Computed values

| Crystal | Space group | System | Theory | Remark | Result |
|---|---|---|---|---|---|
| InAgYCa | F-43m | Pb substituting for In (Pb_In), 1 of 8 replaced | r2SCAN+rVV10 | - | density of states within about 0.4 eV of the Fermi level 0.456 states/eV per atom |
| LiNbO3-type zinc metastannate | R3c | Na substituting for Sn (Na_Sn), Na doping level: 12.5% | LDA | - | net spin moment of the cell 3 μB; largest spin moment on one atom 0.191 μB |
| In4AuNi2 | R-3m | - | PBEsol | - | volume 19.3 Å³/atom |
| ordered BeCl1.5I0.5 | Cm | neutral Cl vacancy (V_Cl) (site 1 of 3), supercell of 36 atoms | rVV10 | - | net spin moment of the cell 1 μB; largest spin moment on one atom 0.148 μB |
| LaBiO2I2 | P4mm | - | rev-vdW-DF2 | - | median energy of the optical transitions 5.029 eV |
| WRhPt | I4mm | (100) surface, 4.1 Å film | MS-PBEl | doubtful: it includes the strain energy of another functional's geometry | surface energy 2.84 J/m2 |
| Al4CdMnO8 | F-43m | - | HSE06 | - | magnetic moment 0.36 μB/atom |
| Mo2BaK2O8 | R-3m | Nb substituting for Mo (Nb_Mo), 1 of 4 replaced | SCAN+rVV10 | - | net spin moment of the cell 1 μB; largest spin moment on one atom 0.272 μB |
| Li3Ba3SbBi2 | P-62m | - | r2SCAN | - | shear modulus (Hill average) 16.21 GPa; Young's modulus (Hill average) 40.90 GPa; elastic constant C11 40.09 GPa; elastic constant C12 19.53 GPa; elastic constant C13 20.45 GPa; elastic constant C33 61.32 GPa |
| WTaZr2C4 | P2/m | neutral Zr vacancy (V_Zr) (site 1 of 2), 32-atom supercell, referenced to the pure elements | r2SCAN+SOC | doubtful: it includes the strain energy of another functional's geometry | formation energy 5.39 eV |
| MgTi4N5 | Immm | - | PBEsol | - | density of states within about 0.4 eV of the Fermi level 0.307 states/eV per atom |
| Mg3Cd3STe5 | P3m1 | neutral Te vacancy (site 3 of 5), 48-atom cell, from the pure elements | r2SCAN | - | formation energy 3.66 eV |
| ScPtGa | P-6m2 | Mg substituting for Sc, 1 in 12 | HSE06 | doubtful | substitution energy 1.35 eV |
| CdTlKSiS4 | I222 | - | PBEsol | doubtful | electron effective mass 0.70 m_e |
| Pd2AgZn | P4/mmm | neutral Ag-on-Pd antisite, 32-atom cell, from the pure elements | PBEsol | - | formation energy 0.47 eV |
| In2Pt9W | P4/mmm | Co substituting for Pt (Co_Pt) (site 3 of 4), 1 of 18 replaced | PBEsol | doubtful | net spin moment of the cell 1.347 μB |
| TaWCo4 | P-3m1 | - | PBEsol | - | formation energy -0.15 eV/atom |
| TiHf2N(010) surface | Immm | slab thickness = 6.1 Å | HSE06 | doubtful: it includes the strain energy of another functional's geometry | surface energy 2.02 J/m2 |
| Sc2Cu2Sn | Cmmm | (100) surface, 8.3 Å film | r2SCAN+SOC | doubtful | density of states within about 0.2 eV of the Fermi level 0.885 states/eV per atom |
| V4HfTiO10 | Amm2 | N substituting for O (next to 1 Hf and 2 V), 1 in 30 | PBE0-1/3 | - | calculated widest gap near the Fermi level 4.222 eV; calculated gap between filled and empty levels 4.222 eV; net spin moment of the cell 23 μB; largest spin moment on one atom 1.655 μB |
| Nb3Si2 | P4/mbm | Ir substituting for Nb (6-fold site), 8.33% Ir | TASK | doubtful: the average over energy may be far from the value at the Fermi level itself, and can even change the other way | density of states within about 0.4 eV of the Fermi level 0.513 states/eV per atom |
| Ti3Al4C6 | R-3m | neutral Al-on-Ti antisite (Al_Ti) (site 1 of 2), 52-atom supercell, referenced to the pure elements | BEEF-vdW | doubtful: it includes the strain energy of another functional's geometry | formation energy 3.10 eV |
| FeCoSi | P-62m | - | PBEsol | - | density of states within about 0.4 eV of the Fermi level 0.898 states/eV per atom; spin polarisation near the Fermi level -49.64 %; largest spin moment on one atom 2.209 μB |
| Hf7C3 | R-3m | Ta substituting for Hf (Ta_Hf) (site 4 of 4), 1 of 28 replaced | r2SCAN+SOC | - | density of states within about 0.4 eV of the Fermi level 0.561 states/eV per atom |
| MoNbN | P3m1 | Sn substituting for Nb (Sn_Nb), 1 of 9 replaced | r2SCAN-L | doubtful: it includes the strain energy of another functional's geometry | substitution energy 2.40 eV |
| SnPd3Mg2 | C2/m | - | r2SCAN+rVV10+SOC | - | density of states within about 0.4 eV of the Fermi level 0.345 states/eV per atom |
| Zn2TiO4 | P4322 | Ta substituting for Ti, 1 in 4 | r2SCAN | - | lattice constant a 6.033 Å; lattice constant c 8.448 Å; mean distance from the doped site to its 6 nearest neighbours 1.991 Å; change in volume per atom 1.941 % |
| IrTi2(100) surface | I4/mmm | slab thickness = 6.1 Å | LDA | doubtful: it includes the strain energy of another functional's geometry | surface energy 3.23 J/m2 |
| InSc2N3(100) surface | P4/nmm | slab thickness = 9.6 Å | HSE06 | - | ionization potential 3.97 eV |
| Sn2Ni3Cu2(010) surface | Cm | slab thickness = 3.9 Å | HSE06 | - | work function 4.45 eV |
| NbHf2Te6 | C2/m | two-dimensional crystal, 1-layer | rVV10 | - | cleavage energy 0.41 J/m2 |
| LaRu2GeP | I4mm | neutral La interstitial, 25-atom cell | r2SCAN-L | - | density of states within about 0.4 eV of the Fermi level 0.418 states/eV per atom |